crystal	case	functional	remark	result
clean Co(0001) surface	reaction HfCl4 → HfCl3* + Cl* at a full inhibitor layer of butanethiol (bound by BuSH → C4H9S* + ½ H2; 6.1 per nm²), less one molecule per cell,, 1.47 nm² supercell	rev-vdW-DF2//r2SCAN+rVV10	not checked against measurements; from a constrained structure, not a true saddle; the top may be a constrained point on the way into the layer	transition-state energy (relative to the separated reactants) 0.73 eV; shift of the transition-state energy by the inhibitor (inhibited less uninhibited surface, each at its best site) 2.47 eV
amorphous SiO2 with 4.1 OH per nm²	reaction Mo(CO)6 → Mo(CO)5* + CO at a full inhibitor layer of trimethoxy(phenyl)silane (bound by SiPh(OMe)3 + H* → SiC8H11O2* + CH4O; 2.1 per nm²), less one molecule per cell,, 1.45 nm² cell	HSE06-D3(BJ)//r2SCAN+rVV10	not checked against measurements; one patch of a glass that a learned potential made; the reference layer relaxed to a lower form; the slab has a lower form	transition-state energy (relative to the separated reactants) 0.44 eV; activation barrier (from the adsorbed state) 1.33 eV; shift of the transition-state energy by the inhibitor (inhibited less uninhibited surface, each at its best site) 0.19 eV; reaction energy (from the separated reactants to the adsorbed products) -0.02 eV; reaction energy (from the separated reactants to the separated products) 0.13 eV
clean W(110) surface	reaction MoCp2H2 → C10H11Mo* + H* (by C-H scission; MoCp2H2 = bis(cyclopentadienyl)dihydridomolybdenum) at a full inhibitor layer of acetic acid (bound by AcOH → C2H3O2* + ½ H2; 7.4 per nm²), 1.48 nm² supercell	optB88-vdW//r2SCAN+rVV10	not checked against measurements; from a constrained structure, not a true saddle	transition-state energy (relative to the separated reactants) 7.47 eV; activation barrier (from the adsorbed state) 8.08 eV
amorphous Al2O3 film surface with an areal OH density of 7.2/nm²	reaction O-H* + MoCp2H2 → O-MoH2(C5H5)* + CpH (MoCp2H2 = bis(cyclopentadienyl)dihydridomolybdenum) at a full inhibitor layer of acetic acid (bound by AcOH + OH* → C2H3O2* + H2O; 5.4 per nm²), 1.11 nm² supercell	r2SCAN+rVV10	not checked against measurements; one patch of a glass that a learned potential made; the reference layer relaxed to a lower form; the slab has a lower form	transition-state energy (relative to the separated reactants) 3.57 eV; activation barrier (from the adsorbed state) 4.21 eV; shift of the transition-state energy by the inhibitor (inhibited less uninhibited surface, each at its best site) 2.96 eV; reaction energy (from the separated reactants to the adsorbed products) 2.26 eV; reaction energy (from the separated reactants to the separated products) 2.92 eV
hydroxylated monoclinic ZrO2(-111), with 4.5 bridging OH per nm²	reaction O-H* + MoO2Cl2 → O-MoO2Cl* + HCl at a full inhibitor layer of acetic acid (bound by AcOH + OH* → C2H3O2* + H2O; 4.5 per nm²), less one molecule per cell,, 1.33 nm² cell	ωB97M-V//r2SCAN+rVV10	not checked against measurements	transition-state energy (relative to the separated reactants) -0.91 eV; activation barrier (from the adsorbed state) 1.33 eV; shift of the transition-state energy by the inhibitor (inhibited less uninhibited surface, each at its best site) 1.24 eV; reaction energy (from the separated reactants to the separated products) -0.98 eV
MgAl2O4 with an amorphous structure	reaction Al-O + H2O → Al-OH + H-O of one molecule with one Al-O bond, one typical scissile bond of 1.91 Å, first coordination shell of the attacked Al: 6 O, of the leaving O: 3 Al, 1 Mg at 91°, 95° and 166° from the bond	rev-vdW-DF2 on r2SCAN+rVV10 geometries	barely checked against measurements; a learned potential made the glass; other bonds change too; probably about 0.2 eV too low, to judge by coupled cluster on molecules; the search is unsure in glasses with a metal	transition-state energy (relative to the free gas and the empty glass) 2.19 eV
clean Ru(0001) surface	reaction [C6H15O3Si]* + Hf(OtBu)4 → OtBu* + [C6H15O3Si]Hf(OtBu)3* (Hf(OtBu)4 = tetrakis(tert-butoxo)hafnium) at a full inhibitor layer of trimethoxy(propyl)silane (bound by Si(nPr)(OMe)3 → SiC6H15O3* + ½ H2; 1.9 per nm²), less one molecule per cell,, 1.57 nm² supercell	r2SCAN+rVV10	not checked against measurements; an unconfirmed saddle	transition-state energy (relative to the separated reactants) 1.05 eV; activation barrier (from the adsorbed state) 2.31 eV
porous organosilicate glass (SiCOH) with two methyl groups to three Si (modelled as Si27C18O45H54)	reaction Si-CH3 + H2O → Si-OH + CH4 of one molecule with one Si-CH3 bond, at one 1.84 Å bond picked for a low transition state, with the attacked Si bonded to 3 O and 1 C, and the leaving C to 3 H and 1 Si at angles of 110°, 111° and 111° to the bond	r2SCAN on r2SCAN+rVV10 geometries	barely checked against measurements; the glass is a bond-switching model; probably about 0.2 eV too low, to judge by coupled cluster on molecules; includes a lasting rearrangement of the glass	transition-state energy (relative to the free gas and the empty glass) 1.70 eV
bridged organosilica glass (SiCOH) with 25% CH2 and 75% O bridges (simulated as Si32C16O48H32)	reaction Si-O + NH3 → Si-NH2 + H-O of one molecule with one Si-O bond, 3 typical bonds, averaged	rev-vdW-DF2 on r2SCAN+rVV10 geometries	barely checked against measurements; the glass is a bond-switching model; probably about 0.2 eV too low, to judge by coupled cluster on molecules	transition-state energy (relative to the free gas and the empty glass) 1.94 eV; activation barrier (from the molecule's lowest state beside the bond) 2.04 eV
organosilicate glass (SiCOH) with one methyl group to three Si (modelled as Si30C10O55H30)	reaction Si-O + HF → Si-F + H-O of one molecule with one Si-O bond, at one 1.6 Å bond picked as typical, with the attacked Si bonded to 4 O, and the leaving O to 2 Si at an angle of 164° to the bond	r2SCAN+rVV10	barely checked against measurements; the glass is a bond-switching model; probably about 0.2 eV too low, to judge by coupled cluster on molecules; the highest of 2 saddles; a higher saddle may lie on the way	transition-state energy (relative to the free gas and the empty glass) 0.91 eV; activation barrier (from the molecule's lowest state beside the bond) 1.40 eV
amorphous TiO2 film surface with an areal OH density of 4.1/nm²	reaction O-H* + Hf(NMe2)4 → O-Hf(NMe2)3* + HNMe2 (Hf(NMe2)4 = tetrakis(dimethylamido)hafnium) at a full inhibitor layer of ethanol (bound by EtOH + OH* → C2H5O* + H2O; 4.1 per nm²), less one molecule per cell,, 1.46 nm² supercell	rev-vdW-DF2//r2SCAN+rVV10	not checked against measurements; one patch of a glass that a learned potential made	transition-state energy (relative to the separated reactants) -0.13 eV; activation barrier (from the adsorbed state) 1.21 eV; shift of the transition-state energy by the inhibitor (inhibited less uninhibited surface, each at its best site) 1.63 eV; reaction energy (from the separated reactants to the adsorbed products) -1.83 eV; reaction energy (from the separated reactants to the separated products) -1.30 eV
bare (100) face of TiN	reaction [C2F3O2]* + Ru(EtCp)2 → EtCp* + [C2F3O2]Ru(EtCp)* (Ru(EtCp)2 = bis(ethylcyclopentadienyl)ruthenium) at a full inhibitor layer of CF3COOH (bound by CF3COOH → C2O2F3* + ½ H2; 5.6 per nm²), 1.78 nm² supercell	r2SCAN+rVV10	not checked against measurements; from a constrained structure, not a true saddle	transition-state energy (relative to the separated reactants) 6.75 eV; activation barrier (from the adsorbed state) 7.49 eV
amorphous HfO2 film surface with an areal OH density of 6.7/nm²	reaction O-H* + HfCpCl3 → O-Hf(C5H5)Cl2* + HCl (HfCpCl3 = trichloro(cyclopentadienyl)hafnium) at a full inhibitor layer of (dimethylamino)trimethylsilane (bound by SiMe3(NMe2) + H* → SiC3H9* + C2H7N; 2.5 per nm²), less one molecule per cell,, 1.19 nm² supercell	r2SCAN+rVV10	not checked against measurements; one patch of a glass that a learned potential made	transition-state energy (relative to the separated reactants) -0.05 eV; activation barrier (from the adsorbed state) 1.23 eV; shift of the transition-state energy by the inhibitor (inhibited less uninhibited surface, each at its best site) 1.16 eV; reaction energy (from the separated reactants to the adsorbed products) -0.27 eV; reaction energy (from the separated reactants to the separated products) -0.05 eV
a-SiCN:H (21 at.% H, Si46N32C26H28)	reaction Si-C + NH3 → Si-NH2 + H-C of one molecule with one Si-C bond, one bond selected for low E_product, r = 1.91 Å, θ(Si–C–X) = 84°/114°/122°, nearest neighbors of attacked Si: 2 N and 2 C, of leaving C: 1 H and 3 Si	rev-vdW-DF2 on r2SCAN+rVV10 geometries	barely checked against measurements; the glass is a bond-switching model; this glass's gap and easiest reactions may be those of defects; probably about 0.2 eV too low, to judge by coupled cluster on molecules	transition-state energy (relative to the free gas and the empty glass) 1.29 eV; activation barrier (from the molecule's lowest state beside the bond) 0.68 eV
clean Cu(111) surface	reaction HfCp(NMe2)3 → C11H22HfN3* + H* (by C-H scission; HfCp(NMe2)3 = (cyclopentadienyl)tris(dimethylamido)hafnium) at a full inhibitor layer of butylphosphonic acid (bound by BuPO3H2 → PC4H10O3* + ½ H2; 5.4 per nm²), 1.48 nm² supercell	r2SCAN+rVV10	not checked against measurements; a surface atom is drawn up, over an unknown barrier; from a constrained structure, not a true saddle; the inhibitors move aside, over an unknown barrier	transition-state energy (relative to the separated reactants) 3.70 eV; activation barrier (from the adsorbed state) 4.28 eV; shift of the transition-state energy by the inhibitor (inhibited less uninhibited surface, each at its best site) 4.34 eV
SrTiO3 with an amorphous structure	reaction Sr-O + H2O → Sr-OH + H-O of one molecule with one Sr-O bond, at a representative 2.59 Å Sr–O bond, with the attacked Sr coordinated by 7 O, and the leaving O by 1 Ti and 3 Sr at 89°, 97° and 110° to that bond	rev-vdW-DF2 on r2SCAN+rVV10 geometries	barely checked against measurements; a learned potential made the glass; other bonds change too; probably about 0.2 eV too low, to judge by coupled cluster on molecules; the search is unsure in glasses with a metal; the attacked bond doesn't fully break	transition-state energy (relative to the free gas and the empty glass) 0.33 eV; activation barrier (from the molecule's lowest state beside the bond) 0.23 eV
amorphous Si3N4 surface with 4.3 NH2 nm⁻² and 4.3 NH nm⁻²	reaction [CHO2]* + Hf(NMe2)4 → NMe2* + [CHO2]Hf(NMe2)3 (Hf(NMe2)4 = tetrakis(dimethylamido)hafnium) at a full inhibitor layer of HCOOH (bound by HCOOH + NH2* → CHO2* + NH3; 4.3 per nm²), 1.16 nm² supercell	r2SCAN+rVV10	not checked against measurements; an unconfirmed saddle; its edge-sharing tetrahedra may be unusually reactive; one patch of a glass that a learned potential made; other bonds change too; the slab has a lower form	transition-state energy (relative to the separated reactants) -0.32 eV; activation barrier (from the adsorbed state) 0.71 eV
non-crystalline silicon oxycarbide containing 9 atom % C but no H (simulation cell Si42C10O64)	reaction Si-C + NH3 → Si-NH2 + H-C of one molecule with one Si-C bond, at one 2.05 Å Si–C bond selected for a low transition-state energy, attacked Si coordinated by 2 O and 2 C, leaving C by 4 Si at 100°, 101° and 113° to that bond	r2SCAN+rVV10	barely checked against measurements; the glass is a bond-switching model; probably about 0.2 eV too low, to judge by coupled cluster on molecules	transition-state energy (relative to the free gas and the empty glass) 0.24 eV; activation barrier (from the molecule's lowest state beside the bond) 0.95 eV
bare Mo(110)	reaction RuCp2 → C10H9Ru* + H* (by C-H scission; RuCp2 = bis(cyclopentadienyl)ruthenium), 1.12 nm² cell	optB88-vdW//r2SCAN+rVV10	r2SCAN+rVV10 missed its lab check on barriers; crowded by its periodic images	transition-state energy (relative to the separated reactants) -2.75 eV
Cu2O(100) surface bearing 5.6 bridging OH groups per nm², representing the native oxide of copper	reaction O-H* + HfCl4 → O-HfCl3* + HCl at a full inhibitor layer of butanethiol (bound by BuSH + OH* → C4H9S* + H2O; 5.6 per nm²), less one molecule per cell,, 1.43 nm² supercell	HSE06-D3(BJ)//r2SCAN+rVV10	not checked against measurements	transition-state energy (relative to the separated reactants) 0.35 eV; activation barrier (from the adsorbed state) 0.84 eV; shift of the transition-state energy by the inhibitor (inhibited less uninhibited surface, each at its best site) 1.28 eV; reaction energy (from the separated reactants to the adsorbed products) 0.30 eV; reaction energy (from the separated reactants to the separated products) 0.18 eV
clean Pt(111) surface	reaction Mo(CO)6 → Mo(CO)5* + CO*, 1.07 nm² supercell	rev-vdW-DF2//r2SCAN+rVV10	r2SCAN+rVV10 missed its lab check on barriers; its electronic state is in doubt	transition-state energy (relative to the separated reactants) -2.16 eV
a-SiCN:H (39 at.% H, Si36N22C28H54)	reaction Si-CH3 + HF → Si-F + CH4 of one molecule with one Si-CH3 bond, lowest located in a site search for this bond type	rev-vdW-DF2 on r2SCAN+rVV10 geometries	barely checked against measurements; the glass is a bond-switching model; probably about 0.2 eV too low, to judge by coupled cluster on molecules	transition-state energy (relative to the free gas and the empty glass) 1.01 eV
wurtzite CoO(0001) with 5.7 bridging OH per nm² (a model of cobalt's native oxide)	reaction BuSH → SBu* + H* (by S-H scission; BuSH = butanethiol), 1.40 nm² cell	HSE06-D3(BJ)//r2SCAN+rVV10	r2SCAN+rVV10 missed its lab check on barriers; a lower path may exist; an unconfirmed saddle	transition-state energy (relative to the separated reactants) -0.80 eV